- tetragonal TiAl (P4/mmm), free-standing 0.63 nm diameter [001] nanowire, indices of the four-atom cell, 8 atoms per repeat, as Al4Ti4: PBEsol on rescaled r2SCAN geometries N(E<sub>F</sub>) 0.754 states/(eV atom)
- NH<sub>2</sub> on an initially clean (110) surface of NiAl, coverage 1.08 per nm², intact: RPBE shortest N-Al bond length between adsorbate and surface 1.93 Å
- amorphous HfO2 with 6.7 OH per nm², reaction Ru(tmm)(CO)3 → Ru(tmm)(CO)2* + CO (Ru(tmm)(CO)3 = tricarbonyl(trimethylenemethane)ruthenium) at a full inhibitor layer of (dimethylamino)trimethylsilane (bound by SiMe3(NMe2) + H* → SiC3H9* + C2H7N; 2.5 per nm²), 1.19 nm² cell: HSE06-D3(BJ)//r2SCAN+rVV10 (remark: not checked against measurements; one patch of a glass that a learned potential made) reaction energy from the separated reactants to the adsorbed products 1.67 eV
- interstitial O in amorphous Ga-Zn oxide (Ga:Zn = 2:1), charge -1, with O bonded to Zn at 1.98 Å, Zn at 2.04 Å, Ga at 2.05 Å: r²SCAN (remark: a learned potential made the glass) QTAIM charge of that O atom -0.97 e
- amorphous In-Ga-Zn-O (In:Ga:Zn = 5:1:3), metal atom (of those within 4 Å) whose 1s level changes most at interstitial H (charge +1): HSE06 ΔSCF on r2SCAN geometries (remark: not checked against measurements; a learned potential made the glass; some sites include a lasting rearrangement of the glass) intersite spread in the chemical shift of the In 3d photoelectron binding energy (1σ, restricted to the 8 sites where that atom is In) 0.27 eV
- rocksalt MgO, Vac<sub>Mg</sub>, charge -1, spin 1/2, about C4v symmetry, nucleus: O with 5 Mg at 1.99 to 2.06 Å, 3.06 Å from the atom with the most spin, mean of 4 alike: HSE (remark: HSE06, which gave the structure, may spread the hole too far) N<sub>p</sub>↑ − N<sub>p</sub>↓ in the atom's PAW sphere 0.026 electrons
- cassiterite (SnO<sub>2</sub>), vacancy on O's site, neutral, 1e20 defects/cm³, averaged over directions: HSE06 (partly with r2SCAN force constants) + T-matrix and Boltzmann transport (remark: the same calculation in r2SCAN missed its lab check; a lower structure may have been missed; this charge state may not be the stable one) 300 K lattice thermal conductivity with phonon MFPs boundary-limited to 20 nm 10.2 W/(m·K), 300 K lattice thermal conductivity with phonon MFPs boundary-limited to 100 nm 16.3 W/(m·K), 300 K lattice thermal conductivity with phonon MFPs boundary-limited to 1000 nm 22.4 W/(m·K)
- bcc-Mo(110)/OsSi(110) (CsCl structure) heterointerface, listed from the bottom up, matched at 11:6 surface cells, strained by up to 1.4%, each crystal's close-packed rows turned from the last one's by 9°: LAK + Landauer transport (remark: the same calculation in r2SCAN missed its lab check on sharp joins of pure metals; an idealized interface) resistance–area product (RA) 3.64 fΩ m², 1 − T̄ for electrons incident from the lower Mo (T̄ = mean transmission probability) 83.6 %, ⟨R⟩ from the top OsSi side 53.5 %, specific Landauer conductance (per unit area) 0.1884 ×10¹⁵ S/m²
- β-Ga2O3 (C2/m), Ge on Ga's site next to a vacancy of Ga, charge -1, spin 1/2, on the Ga site with 4 O at a mean 1.84 Å and the Ga site with 4 O at a mean 1.84 Å, about Cs symmetry, nucleus: Ga with 4 O at 1.83 to 1.87 Å, 4.14 Å from the atom with the most spin, mean of 2 alike: PBEsol on HSE06 geometries (remark: this charge is never the stable one) ∫(ρ↑ − ρ↓) dV over the atom's Voronoi cell 0.000 electrons
- bare TiN(100) surface relative to an amorphous Si<sub>3</sub>N<sub>4</sub> surface with NH<sub>2</sub> and NH densities of 4.3 and 4.3 nm⁻², initial uptake of bis(cyclopentadienyl)ruthenium after the inhibitor acetylacetone (enol) (100 Pa; a full layer wherever it stays), precursor at 10 Pa: transition-state theory on optB88-vdW//r2SCAN+rVV10 (no better than guessing on published processes) (remark: r2SCAN+rVV10 missed its lab check on sticking probabilities; first steps on ideal surfaces, not a film's selectivity; one patch of a glass that a learned potential made; the slab has a lower form; this approach missed its lab check on selectivity; uptake on TiN(100) may be too low) log₁₀ of the uptake-rate ratio of TiN(100) to Si<sub>3</sub>N<sub>4</sub> at 150 °C 6.7, log₁₀ of the uptake-rate ratio of TiN(100) to Si<sub>3</sub>N<sub>4</sub> at 250 °C 5.6, log₁₀ of the uptake-rate ratio of TiN(100) to Si<sub>3</sub>N<sub>4</sub> at 350 °C 4.9
- amorphous In-Ga-Zn-O (In:Ga:Zn = 2:1:3), O atom (bonded to 2 In and 2 Zn; 3.01 Å from the defect) at an O vacancy (charge +2; the missing O was bonded to 1 In, 1 Ga and 2 Zn; nearest metals Zn at 2.1 Å, Zn at 2.2 Å, In at 2.4 Å, Ga at 2.5 Å and In at 3.0 Å): r²SCAN (remark: not checked against measurements; a learned potential made the glass; without the cell's charged background, about 0.2 eV higher per unit of positive charge; with the core hole its sign may differ) O 1s binding energy shift in the initial-state approximation, relative to the O mean in the pristine film 0.06 eV, initial-state ΔBE(O 1s) vs. the same atom without the defect 0.38 eV
- monoclinic BiSbTe<sub>3</sub> (P2/m), Hf<sub>Bi</sub>, an ordered alloy, in the growth that favours it most, with chemical potentials relative to the elements of -2.5 eV for Hf and -0.34 eV for Bi: r2SCAN+rVV10 with HSE06 band edges + a hydrogenic model with r2SCAN's band mass (remark: an unsure finite-size correction; not checked against measurements) E<sub>form</sub> at the VBM (q = 0) 0.76 eV